DFT results

Within PW91, zinc-blende InAs (space group F-43m) (-1.2% biaxial strain in the (111) plane) (remark: doubtful: it includes the strain energy of another functional's geometry) is found to have a strain-induced change in total energy of 9.971 meV per atom.
Within BLYP, an atomically thin sheet of S1 Te1 Ti1 (+1% uniaxial strain along the shortest lattice vector) is found to have a strain-induced change in total energy of 0.705 meV per atom and a 2D uniaxial stress σ (positive in tension) of 0.576 N/m.